Q: What does PBEsol on HSE06 geometries give for a V_Al-Si_Al pair in sapphire (Al₂O₃) (charge +1, spin 3/2, about C3 symmetry, nucleus: Al with 6 O at 1.84 to 1.99 Å, 1.87 Å from the atom with the most spin, mean of 3 alike) (remark: the ground state is unsure; the isotropic part lacks core polarization)?
A: The ²⁷Al isotropic hyperfine coupling constant is -5.77 MHz and the ²⁷Al dipolar hyperfine coupling b (A∥ = a_iso + 2b) is 0.31 MHz.

Q: What does r2SCAN on HSE06 geometries give for a N_Si-Al_Si pair in Si-I (charge -1, spin 1/2, about Cs symmetry, nucleus: Al with 1 N at 1.95 Å and 3 Si at 2.45 to 2.50 Å, part of the defect, 3.67 Å from the atom with the most spin) (remark: the isotropic part lacks core polarization)?
A: The ²⁷Al isotropic hyperfine coupling constant is -4.50 MHz and the ²⁷Al dipolar hyperfine coupling b (A∥ = a_iso + 2b) is 0.71 MHz.

Task: estimate the HSE06 result for a V_N-C_N pair in 2H-AlN (charge +3, spin 1/2, about Cs symmetry, nucleus: Al with 3 N at 1.87 to 1.88 Å and 1 C at 2.08 Å, 2.08 Å from the atom with the most spin, mean of 2 alike) (remark: the isotropic part lacks core polarization).
Answer: ²⁷Al isotropic hyperfine coupling constant 16.2 MHz and ²⁷Al dipolar hyperfine coupling b (A∥ = a_iso + 2b) 11.9 MHz

Task: estimate the HSE06 result for a V_O-Al_Si pair in quartz (SiO₂) (P3₂21, #154) (charge 0, spin 1/2, about C1 symmetry, nucleus: Al with 3 O at 1.67 to 1.69 Å, part of the defect, 3.09 Å from the atom with the most spin) (remark: this charge is never the stable one; the isotropic part lacks core polarization).
Answer: ²⁷Al isotropic hyperfine coupling constant 56.9 MHz and ²⁷Al dipolar hyperfine coupling b (A∥ = a_iso + 2b) 7.63 MHz

Task: estimate the PBEsol on HSE06 geometries result for Al_Hf in ordered Hf₀.₅Zr₀.₅O₂ (Pc, #7) (polar orthorhombic phase, Hf and Zr in alternate (001) planes, charge +1, spin 1, about C1 symmetry, nucleus: Al with 5 O at 1.84 to 1.94 Å, part of the defect, 1.94 Å from the atom with the most spin) (remark: a lower, rearranged state exists; the isotropic part lacks core polarization).
Answer: ²⁷Al isotropic hyperfine coupling constant -13.2 MHz and ²⁷Al dipolar hyperfine coupling b (A∥ = a_iso + 2b) -0.24 MHz

Task: estimate the r2SCAN on HSE06 geometries result for Al_Ti in anatase TiO₂ (I4₁/amd, #141) (charge +1, spin 1, about Cs symmetry, nucleus: Al with 6 O at 1.87 to 2.06 Å, part of the defect, 1.98 Å from the atom with the most spin) (remark: a lower, rearranged state exists; the isotropic part lacks core polarization).
Answer: ²⁷Al isotropic hyperfine coupling constant -15.4 MHz and ²⁷Al dipolar hyperfine coupling b (A∥ = a_iso + 2b) -0.44 MHz